K₂AuBr₄ (P4/mmm) by PET-OMAD-S (machine-learned potential) => elastic modulus C44 6.72 GPa, Poisson's ratio (Hill) 0.239, speed of sound (longitudinal, polycrystalline) 2.326 km/s, transverse sound velocity v_t of the polycrystalline aggregate 1.363 km/s, Debye temperature from elastic constants 140.4 K